Within r2SCAN on HSE06 geometries, Si-site Cu (Cu_Si) in sinoite (disilicon dinitride oxide) (charge -2, spin 1/2, about C1 symmetry, nucleus: N with 2 Si at 1.65 Å and 1 Cu at 1.96 Å, 1.96 Å from the atom with the most spin) (remark: in a test radical the isotropic part was over 25% off the all-electron value) is found to have an isotropic ¹⁴N hfcc of 25.8 MHz and a nitrogen-14 anisotropic hyperfine parameter (A∥ − a)/2 of 4.18 MHz.

Within DFT-r2SCAN, substitutional F at the O site in low-density amorphous InGaZnO4 (ρ = 4.75 g/cm³) (charge -1, as a fluoride ion, with two electrons trapped near it, with F bonded to Ga at 1.84 Å, In at 2.28 Å, In at 2.56 Å) (remark: a learned potential made the glass) is found to have a maximum harmonic wavenumber ν̃_max of the defect atoms, host held fixed of 477 cm⁻¹ and an atoms-in-molecules (AIM) charge on that fluorine atom of -0.79 e.

Within DFT-HSE06, wurtzite AlN with Li on 8.33% of the cation sites and P on 8.33% of the cation sites (stress-free, one quasi-random Al40Li4P4N48 cell) is found to have a clamped static relative permittivity perpendicular to the c axis of 8.69 and an εzz (static, z ∥ c) at constant strain of 11.24.

the 6-cation-layer free-standing (001) slab of C2/m θ-Al2O3 (indexed on a 11.8 × 2.9 × 5.6 Å cell, 2×1 cell, with 2 × (O replaced by 2 F) on each face per 34 Å² cell) was studied in r2SCAN+rVV10 (remark: not checked against measurements), where its mean cation q_Bader (cation layer 1 from the surface, two-face average) equals 2.52 e, its mean cation q_Bader (cation layer 2 from the surface, two-face average) equals 2.50 e and its mean cation q_Bader (cation layer 3 from the surface, two-face average) equals 2.50 e.

O-site C (C_O) in hexagonal lanthanum sesquioxide [P-3m1] (on the 1a site with 6 La + 6 O neighbours at a mean 2.94 Å) was studied in r2SCAN with HSE06 band edges (remark: r2SCAN misplaces the host's 4f levels; an unsure finite-size correction; the host's gap may be too narrow), where its (6+/4+) charge transition level above the VBM equals 2.06 eV and its (6+/4+) charge transition level below the CBM equals 3.22 eV.

Within PBEsol ΔSCF on r2SCAN+rVV10 geometries, a surface Hf atom (bonded to 6 O, and to Cl of the adsorbate; 1.6 Å below the adsorbate-free surface's top heavy atom) beside the adsorbed product of the step O-H* + HfCp2Cl2 → O-Hf(C5H5)2Cl* + HCl on hydroxylated m-HfO2(-111) with terminal and bridging OH coverages of 2.3 and 2.3 nm⁻² (coverage 0.76 per nm²) (remark: its lab check passed, but had no case like this; its calibration, in a metal, may not carry over; the product may have lower forms; less sure for a transition metal in a compound) is found to have a Hf 4f7/2 core-level binding energy (CLBE, from the surface's pre-adsorption vacuum level, aligned to one measured peak) of 21.20 eV.

Within r2SCAN+rVV10 + harmonic transition-state theory on rescaled rev-vdW-DF2 geometries and vibrations, outward diffusion of N at the Ru(0001) surface (1.7 N atoms/nm², from its most stable site up to 2.15 Å deep to that on the surface) is found to have a log₁₀(k/s⁻¹) at 200 °C of 7.3, a log₁₀(k/s⁻¹) at 300 °C of 8.3 and a log₁₀(k/s⁻¹) at 400 °C of 9.1.

the second transition state in the aqueous cleavage of the Ge-Ge bond of Ge(GeH3)(OH)2-GeH3 (a cluster model of germanium) by NH2O⁻ (3 further explicit waters, etchant at 1 mol/L, associative path; at this point: Ge-Ge breaks) was studied in ωB97M-V/SMD//B3LYP-D4, where its Wiberg bond order between the central Ge and the leaving Ge equals 0.17, its net atomic charge of the germanium centre from intrinsic atomic orbitals equals 1.28 e and its IAO charge on the leaving Ge equals -0.38 e.